Q: What does DFT-r2SCAN give for a free-standing 3.1 nm thick (111) film of Cu (space group Fm-3m) (15 atomic layers, with 9 H atoms/nm² adsorbed in an ordered layer on the top face, 300 K, current along [10-1]) (remark: not checked against measurements)?
A: The width-normalized ballistic conductance is 32.6 G₀/nm, the ballistic conductance per unit cross-sectional area is 0.817 ×10¹⁵ S/m², the (G_bal/A)/(G_bal/A)_bulk is 0.695, the conductivity relative to bulk at the same constant relaxation time is 0.524 and the ballistic conductance normalized to the clean-film value in the same crystallographic direction is 0.700.

Q: What does PBE0-D3(BJ) give for the gas-phase reaction SnH3(OEt) → SnH2(OEt) + H?
A: The reaction enthalpy for bond cleavage at 298 K is 296.2 kJ/mol and the reaction entropy at 298 K and 1 bar is 120 J/(mol K).

Task: estimate the transition-state theory on r2SCAN+rVV10 result for the reaction Ru(cymene)(chd) → RuC16H20* + H* + H* (in which further bonds part too; Ru(cymene)(chd) = (1,3-cyclohexadiene)(p-cymene)ruthenium) on bare W(110) (1.13 nm² cell, gas at 10 Pa) (remark: this method missed its lab check on sticking probabilities; from a constrained structure, not a true saddle; other bonds change too; with estimated vibrations).
Answer: log10 of the rate constant of the reverse reaction in s⁻¹ at 250 °C -20.2

Task: estimate the r2SCAN+rVV10//rev-vdW-DF2 result for Ru(CH2CHCHCH2)(PhEt) adsorbed on Ru(0001) precovered with 3.8 NH per nm² (1.59 nm² cell, PhEt: ethylbenzene) (remark: the same calculation in rev-vdW-DF2 missed its lab check on clean surfaces).
Answer: ΔE_ads (negative for stable adsorption) -2.51 eV and change in adsorption energy relative to the clean surface (positive = weaker binding) 1.41 eV

Task: estimate the dielectric-dependent range-separated hybrid r2SCAN result for Zn substitutional at the Sn site of freestanding single-layer 1T-SnS2 (remark: such values missed their lab check).
Answer: (2-/0) defect level above the top of the valence band 2.40 eV, (2-/0) defect level below the bottom of the conduction band 1.19 eV and vacuum-aligned ε(0/-2) -5.63 eV

Q: What does PBE0-D3(BJ) give for the gas-phase reaction V(NtBu)Me3 → V(NtBu)Me2 + Me?
A: The reaction enthalpy for bond cleavage at 298 K is 233.0 kJ/mol and the reaction entropy at 298 K and 1 bar is 159 J/(mol K).

Q: What does DFT-r2SCAN give for a Ga atom (bonded to 4 O at 1.82 to 1.92 Å) in a-In-Ga-O (cation ratio In:Ga = 1:1) (non-defective cell, melt-quench realization 2) (remark: such values missed their lab check; a learned potential made the glass)?
A: The ⁷¹Ga quadrupole coupling C_Q (eQV_zz/h) is 18.0 MHz and the quadrupole asymmetry parameter η is 0.11.

Task: estimate the r2SCAN-D4//ωB97X-D3(BJ) result for the reaction RuOBr4(g) → RuOBr3(g) + Br(g) (remark: not checked against measurements).
Answer: bond strength (BDE, 0 K) 1.30 eV

Q: What does r2SCAN+rVV10 give for Pb-doped, O-deficient tetragonal Hf0.5Zr0.5O2 (P42/nmc) with Pb on 9.38% of cation sites and compensating vacancies on 4.69% of O sites (fully relaxed, single Zr15Hf14Pb3O61 SQS) (remark: the tetragonal cell is distorted, and is tetragonal only on average)?
A: The V/N_cation is 34.18 Å3.

Task: estimate the ωB97X-D3(BJ) result for gaseous Sc(OH)⁻ (doublet, anion of: hydroxoscandium).
Answer: Sc–O distance 1.932 Å

Q: What does r2SCAN+rVV10 give for the reaction N-H* + AsH3 → N-AsH2* + H2 on amorphous Si3N4 with 4.3 NH2 and 4.3 NH per nm² (1.16 nm² cell) (remark: its edge-sharing tetrahedra may be unusually reactive; one patch of a glass that a learned potential made; the slab has a lower form)?
A: The newly formed As-N bond length in the product is 1.86 Å.

Q: What does ωB97X-D3(BJ) give for gaseous WF3(NH2)⁺ (doublet, cation of: amidotrifluorotungsten)?
A: The ZPVE is 0.888 eV, the min. harmonic vib. freq. is 68 cm^-1 and the max. harmonic vib. freq. is 3562 cm^-1.

Task: estimate the ωB97M-V/C-PCM//B3LYP-D4 result for the rupture of the Si–N bond of Si(OH)3-NHSiH3 (a molecular model of silicon nitride) by the HF2⁻ anion together with the NH4⁺ cation in water (extra explicit H2O: 3, etchant: 1 mol/L, preassociated, mechanism: associative) (remark: this method missed its lab check; ωB97M-V's Si-N barriers are far below those from measured etch rates).
Answer: effective activation Gibbs energy at 25 °C (maximum rise above the lowest preceding minimum, reactants included) 52.3 kJ/mol and log₁₀(k_TST/s⁻¹) per bond (25 °C, [preassociated etchant] = 1 M) 3.6

Q: What does LAK on r2SCAN geometries give for an O atom (bonded to 3 In and 1 Zn; 2.90 Å from the defect) at an O vacancy (charge 0; the missing O was bonded to 3 In and 1 Zn; nearest metals In at 2.0 Å, In at 2.4 Å, Zn at 2.6 Å, In at 2.8 Å and Zn at 3.4 Å) in a-In-Zn-O (cation ratio In:Zn = 1:1) (remark: such values missed their lab check; a learned potential made the glass)?
A: The electric quadrupole coupling constant C_Q of the O-17 nucleus is -1.43 MHz.

Task: estimate the transition-state theory on HSE06-D3(BJ)//r2SCAN+rVV10 with a ωB97M-V cluster correction result for the etch step (*C)3SiH + H(g) → (*C)2SiH2 + *C• (H• breaking the Si-C back bond, from the Si side) on 4H-SiC(0001), with one H on each top Si atom (0.98 nm² cell) (remark: r2SCAN+rVV10 missed its lab check on barriers; a lower path may exist; on the hexagonally stacked one of this polytype's two terraces; semilocal DFT tends to lower or remove radicals' barriers).
Answer: log base 10 of the number of barrier crossings per second per open site from the gas at 25 °C and 1 Torr -10.1, log base 10 of the number of barrier crossings per second per open site from the gas at 250 °C and 1 Torr -3.7 and log base 10 of the number of barrier crossings per second per open site from the gas at 600 °C and 1 Torr -0.3

Q: What does ωB97M-V//ωB97X-D3(BJ) give for gaseous SiH2(CO) (name: carbonyldihydridosilicon)?
A: The C 2p weight in the excess-electron MO of the relaxed anion is 46 %, the O 2p weight in the excess-electron MO of the relaxed anion is 25 %, the Si 3p weight in the excess-electron MO of the relaxed anion is 12 %, the fraction of the excess-electron orbital not spanned by the occupied free-atom shells at the anion equilibrium geometry is 9 % and the RMS radius of the excess-electron orbital in the relaxed anion is 1.8 Å.